Computed values

BaMg$_{2}$PtAg [I4mm, tetragonal] by r²SCAN -> bulk modulus K 50 GPa
La$_{2}$CoIr$_{3}$Ge$_{4}$ [P$\bar{4}$m2, tetragonal] by r²SCAN -> modulus of rigidity 38.1 GPa, Young's modulus (Y) 105 GPa, Poisson's ratio ν 0.38, D$_{calc}$ 10.8 g/cc, bulk modulus B 146 GPa, universal elastic anisotropy (A$_{U}$) 1.2
Hf$_{2}$FeAg [P4/mmm, tetragonal] by r²SCAN -> calculated band-gap energy (incl. SOC) 0.00 eV
Y$_{3}$Ru$_{2}$In [P4/mmm, tetragonal] by r²SCAN (remark: metallic, and in good metals electrons carry most of the heat) -> electronic contribution to the thermal conductivity (WF law, PBEsol, 300 K) 61 W/mK, Pugh ratio (K/G) 2.23, v$_{l}$ 4.44 km/s, transverse acoustic velocity 2.35 km/s, average sound velocity 2.63 km/s, Debye characteristic temperature 279 K, lower limit of lattice thermal conductivity 0.65 W/mK